Calculated properties

KAuO2 (C2/m); r2SCAN+rVV10; computed band gap: 1.6 eV